When Br on As's site in zinc-blende GaAs (F-43m) (charge +2) is calculated with r2SCAN + T-matrix (remark: not checked against measurements; the defect's scattering is probably a little low; a charged defect's resonance can depend on the cell's size), the lowest frequency of resonant phonon scattering, identified from phase shifts, sharp or broad is 2.9 THz. We ran r2SCAN + T-matrix on a vacancy on O's site in monoclinic HfO2 (P21/c) (threefold O site, charge +2) (remark: not checked against measurements; the defect's scattering is probably a little low; a charged defect's resonance can depend on the cell's size; the host's anharmonic force constants fit less well than usual; a lower structure may have been missed; this charge state may not be the stable one) and found that its lowest frequency of resonant phonon scattering, identified from phase shifts, sharp or broad is 5.3 THz. When a Co substitutional on Ge (Co_{Ge}) in zinc blende GeSi (ordered approximant, net defect charge -1 e) is calculated with r2SCAN + T-matrix (remark: not checked against measurements; rough, as its electronic state depends on the k-points; the real, disordered material conducts heat much less well; rough, as its distortion may be an artifact of one k-point), the lowest frequency of resonant phonon scattering, identified from phase shifts, sharp or broad is 2.0 THz. When an interstitial Cu atom (Cuᵢ) in zinc blende indium arsenide (defect charge of +1) is calculated with PBEsol (partly with r2SCAN force constants) + T-matrix (remark: not checked against measurements; the defect's scattering is probably a little low; a charged defect's resonance can depend on the cell's size; the host's gap nearly or wholly closes in this functional), the lowest frequency of resonant phonon scattering, identified from phase shifts, sharp or broad is 1.1 THz. We ran PBEsol (partly with r2SCAN force constants) + T-matrix on W on C's site in 4H-SiC (P63mc) (4H polytype, hexagonal (h) C site, charge +2, W relaxed off the site, like an interstitial beside a vacancy) (remark: not checked against measurements; the defect's scattering is probably a little low; a charged defect's resonance can depend on the cell's size; from a small supercell, whose images affect the defect strongly) and found that its lowest frequency of resonant phonon scattering, identified from phase shifts, sharp or broad is 2.3 THz. We ran PBEsol (partly with r2SCAN force constants) + T-matrix on an interstitial Ni atom (Niᵢ) in wurtzite zinc oxide (P6₃mc, #186) (q = +2, 2 unpaired spins) (remark: not checked against measurements; the defect's scattering is probably a little low; a charged defect's resonance can depend on the cell's size; leaves out scattering by the defect's spin or reorientation) and found that its lowest frequency of resonant phonon scattering, identified from phase shifts, sharp or broad is 2.2 THz. When a substitutional Te impurity (Te_{C}) in cubic diamond (carbon) (net charge: +1, unpaired electrons: 1) is calculated with r2SCAN + T-matrix (remark: not checked against measurements; leaves out scattering by the defect's spin or reorientation), the lowest frequency of resonant phonon scattering, identified from phase shifts, sharp or broad is 5.0 THz. We ran r2SCAN + T-matrix on substitutional Zn on the B site in zinc-blende BN (net charge: +1, number of unpaired electrons: 2) (remark: not checked against measurements; the defect's scattering is probably a little low; a charged defect's resonance can depend on the cell's size; leaves out scattering by the defect's spin or reorientation; rough, as its spin state depends on the k-points; sensitive to a small gap between the defect's levels) and found that its lowest frequency of resonant phonon scattering, identified from phase shifts, sharp or broad is 6.4 THz. We ran r2SCAN + T-matrix on an As substitutional on Al (As_{Al}) in w-aluminum nitride (net charge: -1, unpaired electrons: 1) (remark: not checked against measurements; the defect's scattering is probably a little low; a charged defect's resonance can depend on the cell's size; leaves out scattering by the defect's spin or reorientation) and found that its lowest frequency of resonant phonon scattering, identified from phase shifts, sharp or broad is 3.2 THz. We ran HSE06 (partly with r2SCAN force constants) + T-matrix on a P substitutional on Mg (P_{Mg}) in magnesium oxide (Fm3̄m, #225) (defect charge of +3) (remark: not checked against measurements; the defect's scattering is probably a little low; a charged defect's resonance can depend on the cell's size) and found that its lowest frequency of resonant phonon scattering, identified from phase shifts, sharp or broad is 11 THz. We ran HSE06 (partly with r2SCAN force constants) + T-matrix on an interstitial As atom (Asᵢ) in cubic indium oxide (defect charge of +3) (remark: not checked against measurements; the defect's scattering is probably a little low; a charged defect's resonance can depend on the cell's size; rough, as an atom is too loosely held to be harmonic) and found that its lowest frequency of resonant phonon scattering, identified from phase shifts, sharp or broad is 0.41 THz. We ran HSE06 (partly with r2SCAN force constants) + T-matrix on an interstitial H atom (Hᵢ) in zinc blende aluminum arsenide (defect charge of -1) (remark: not checked against measurements; the defect's scattering is probably a little low; a charged defect's resonance can depend on the cell's size) and found that its lowest frequency of resonant phonon scattering, identified from phase shifts, sharp or broad is 2.0 THz. When a Ta substitutional on B (Ta_{B}) in zinc blende boron phosphide (F4̄3m, #216) (neutral defect with 2 unpaired electrons) is calculated with HSE06 (partly with r2SCAN force constants) + T-matrix (remark: not checked against measurements; leaves out scattering by the defect's spin or reorientation; from a small supercell, whose images affect the defect strongly), the lowest frequency of resonant phonon scattering, identified from phase shifts, sharp or broad is 2.4 THz. When a C substitutional on Sn (C_{Sn}) in rutile tin dioxide (neutral, C relaxed off-center, resembling a vacancy-interstitial pair) is calculated with PBEsol (partly with r2SCAN force constants) + T-matrix (remark: not checked against measurements), the lowest frequency of resonant phonon scattering, identified from phase shifts, sharp or broad is 2.7 THz. We ran r2SCAN + T-matrix on Ca on Ga's site in β-Ga2O3 (C2/m) (octahedral Ga site, charge -1) (remark: not checked against measurements; the defect's scattering is probably a little low; a charged defect's resonance can depend on the cell's size) and found that its lowest frequency of resonant phonon scattering, identified from phase shifts, sharp or broad is 5.8 THz. When a Cl substitutional on P (Cl_{P}) in zinc blende indium phosphide (defect charge of +2) is calculated with r2SCAN + T-matrix (remark: not checked against measurements; the defect's scattering is probably a little low; a charged defect's resonance can depend on the cell's size), the lowest frequency of resonant phonon scattering, identified from phase shifts, sharp or broad is 3.2 THz. We ran HSE06 (partly with r2SCAN force constants) + T-matrix on a Sb substitutional on Ga (Sb_{Ga}) in indium gallium zinc oxide (R3m, #160) (ordered structure, neutral charge state) (remark: not checked against measurements; the real, disordered material conducts heat much less well) and found that its lowest frequency of resonant phonon scattering, identified from phase shifts, sharp or broad is 1.5 THz. We ran r2SCAN + T-matrix on a C substitutional on Ga (C_{Ga}) in cubic gallium antimonide (defect charge of +1) (remark: not checked against measurements; the defect's scattering is probably a little low; a charged defect's resonance can depend on the cell's size) and found that its lowest frequency of resonant phonon scattering, identified from phase shifts, sharp or broad is 2.7 THz. When a Co substitutional on Al (Co_{Al}) in α-alumina (R3̄c, #167) (q = -1, 3 unpaired spins) is calculated with HSE06 (partly with r2SCAN force constants) + T-matrix (remark: not checked against measurements; the defect's scattering is probably a little low; a charged defect's resonance can depend on the cell's size; leaves out scattering by the defect's spin or reorientation), the lowest frequency of resonant phonon scattering, identified from phase shifts, sharp or broad is 5.6 THz. We ran r2SCAN + T-matrix on an O substitutional on Sb (O_{Sb}) in zinc blende aluminum antimonide (relaxed off-site O configuration, +1 charge state) (remark: not checked against measurements; the defect's scattering is probably a little low; a charged defect's resonance can depend on the cell's size) and found that its lowest frequency of resonant phonon scattering, identified from phase shifts, sharp or broad is 3.1 THz. When In on Ga's site in wurtzite GaN (P63mc) (neutral) is calculated with HSE06 (partly with r2SCAN force constants) + T-matrix (remark: not checked against measurements), the lowest frequency of resonant phonon scattering, identified from phase shifts, sharp or broad is 3.9 THz. When a Sn substitutional on P (Sn_{P}) in cubic aluminum phosphide (q = +1, 2 unpaired spins) is calculated with r2SCAN + T-matrix (remark: not checked against measurements; the defect's scattering is probably a little low; a charged defect's resonance can depend on the cell's size; leaves out scattering by the defect's spin or reorientation; rough, as its electronic state depends on the k-points), the lowest frequency of resonant phonon scattering, identified from phase shifts, sharp or broad is 1.7 THz. We ran HSE06 (partly with r2SCAN force constants) + T-matrix on Al on Si's site in beta-Si3N4 (P63/m) (neutral, 1 unpaired electron) (remark: not checked against measurements; leaves out scattering by the defect's spin or reorientation; this method makes the pure crystal's conductivity far too high) and found that its lowest frequency of resonant phonon scattering, identified from phase shifts, sharp or broad is 7.1 THz. We ran HSE06 (partly with r2SCAN force constants) + T-matrix on a Ti substitutional on B (Ti_{B}) in c-boron arsenide (-1 charge state with 2 unpaired electrons, Ti displaced to an interstitial-like position next to a vacancy) (remark: not checked against measurements; leaves out scattering by the defect's spin or reorientation; from a small supercell, whose images affect the defect strongly) and found that its lowest frequency of resonant phonon scattering, identified from phase shifts, sharp or broad is 3.1 THz.